Computed values

[r²SCAN on HSE06 geometries] monoclinic ZrO2, interstitial H atom neighboring a La atom occupying a Zr lattice site (H_i–La_Zr), charge -1, spin 1/2, about C1 symmetry, nucleus: Zr with 7 O at 2.04 to 2.26 Å, 3.34 Å from the atom with the most spin (remark: this charge is never the stable one): net unpaired spin inside the atomic Voronoi polyhedron = 0.055 electrons
[PBEsol on HSE06 geometries] 3C-GaP, Ti atom occupying a Ga lattice site (Ti_Ga), charge 0, spin 1/2, about D2 symmetry, nucleus: Ga with 4 P at 2.36 to 2.37 Å, 3.88 Å from the atom with the most spin, mean of 4 alike (remark: another electronic state than HSE06's): net unpaired spin inside the atomic Voronoi polyhedron = 0.010 electrons